Compound & Symmetry & Case & measured & Functional & Remark & Result \\
\hline
(100) tetragonal CuMg6Zn surface & I4/mmm, #139 & 4.4 Å thin film & - & HSE06 & - & calculated band gap 0.0 eV \\
tetragonal Mo3Ta & P4/mmm, #123 & neutral molybdenum vacancy (site 3 of 4), Mo-rich environment, 32 atoms per supercell & - & r²SCAN & - & defect formation energy 4.2 eV \\
Ta2Co3Al3 & P-4m2 & - & - & PBEsol & - & density of states within about 0.4 eV of the Fermi level 1.018 states/eV per atom; spin polarisation near the Fermi level -5.22 %; largest spin moment on one atom 0.493 μB \\
(001) cubic V surface & Im-3m, #229 & 5.9 Å thin film & V (bcc, Im-3m): mean surface energy = 2.5 J/m² & r²SCAN+rVV10 & doubtful: it includes the strain energy of another functional's geometry & surface energy 2.9 J/m² \\
triclinic In4O12Sn3 & P1, #1 & mercury substituting for indium (site 3 of 4), 1/8 substitution & - & r²SCAN & - & substitution energy 4.9 eV \\
Ca2IrCuN & P4/mmm & neutral Ca vacancy, 30-atom cell, from the pure elements & - & PET-OMat-S (machine-learned potential) & - & defect formation energy 2.6 eV \\
tetragonal NiSiZr & P4/nmm, #129 & - & - & LDA & - & density of states within about 0.2 eV of the Fermi level 0.602 states/eV per atom \\
monoclinic PPt6Y2 & C2/m, #12 & neutral platinum interstitial, cell size N_atoms = 36 & - & r²SCAN & - & density of states within about 0.4 eV of the Fermi level 0.367 states/eV per atom \\
cubic RhSiV6 & Pm-3, #200 & tin substituting for silicon, 1/4 substitution & - & optB86b-vdW & doubtful: it includes the strain energy of another functional's geometry & substitution energy 1.6 eV \\
InBi & Cmce & neutral In vacancy, 32-atom cell & - & WC & - & density of states within about 0.4 eV of the Fermi level 0.552 states/eV per atom \\
orthorhombic Al3As2InSb2 & Cmm2, #35 & neutral indium vacancy, cell size N_atoms = 32 & - & r²SCAN & - & mean outward shift of the defect site's first shell of neighbours -0.345 Å; largest shift of a host atom 0.579 Å \\
(10-10) trigonal Al4MgY surface & P-3m1, #164 & 14.3 Å thin film & - & r²SCAN & - & surface energy 1.1 J/m² \\
cubic Bi2Ni & Pa-3, #205 & - & - & r²SCAN & - & lattice constant a 6.536 Å \\
monoclinic Ag2Cr2MnS6 & C2/m, #12 & - & - & r²SCAN & - & hole mass (harmonic mean over directions) 1.666 m_e; largest spin moment on one atom 3.219 μB \\
(11-20) rhombohedral AuBa2Ca surface & R3m, #160 & 6.7 Å thin film & - & HSE06 & doubtful: it includes the strain energy of another functional's geometry & surface energy 0.4 J/m² \\
tetragonal As4BeGe2Zn & I-4, #82 & - & - & HISS & - & calculated smallest direct gap 1.911 eV \\
(11-20) rhombohedral AuK5P2 surface & R-3m, #166 & 8.3 Å thin film & - & vdW-DF2 & - & work function 2.1 eV \\
orthorhombic AlC4CdGe2Mo8 & Imm2, #44 & - & - & r²SCAN & - & mean distance from Cd to its 12 nearest neighbours 3.008 Å \\
MgSn3Zn2O6 & Cm & neutral Sn vacancy (site 1 of 3), 24-atom cell & - & r²SCAN+rVV10 & - & calculated widest gap near the Fermi level 1.496 eV; calculated gap between filled and empty levels 0.530 eV \\
orthorhombic HfOZr2 & Pnna, #52 & neutral oxygen vacancy, cell size N_atoms = 32 & - & HISS & - & density of states within about 0.4 eV of the Fermi level 0.372 states/eV per atom \\
Sn2PtS6 & - & sheet & - & r²SCAN & - & electron affinity 4.9 eV \\
Cu & C2/m & Pd substituting for Cu (site 1 of 2), 1 in 27 & - & r²SCAN & - & density of states within about 0.4 eV of the Fermi level 0.267 states/eV per atom \\
triclinic I2Se2Zr & P-1, #2 & - & - & GLLB-SC & - & mean electron mass 1.78 electron masses \\
(101) tetragonal Au3Mg2Ti surface & P4/mmm, #123 & 12.1 Å thin film & - & LDA & - & density of states within about 0.2 eV of the Fermi level 0.662 states/eV per atom; spin polarisation near the Fermi level 7.68 %; largest spin moment on one atom 0.915 μB \\